Computed values

When RuTa5 [P4/mmm] is calculated with rev-vdW-DF2, the electronic density of states near the Fermi level (within about 0.2 eV) is 0.725 states/eV per atom.
When the TeY5 (1 1 0) surface [P4/mmm] (5.4 Å film) is calculated with DFT-LDA, the electronic density of states near the Fermi level (within about 0.2 eV) is 1.538 states/eV per atom.
When the Ga2Pt2Zn (1 0 0) surface [P4/mbm] (13.9 Å film) is calculated with GGA-PBEsol, the electronic density of states near the Fermi level (within about 0.2 eV) is 0.366 states/eV per atom.
We ran r2SCAN meta-GGA on the GeLa4P2 (0 1 0) surface [Cmcm] (13.7 Å film) and found that its electronic density of states near the Fermi level (within about 0.2 eV) is 0.637 states/eV per atom.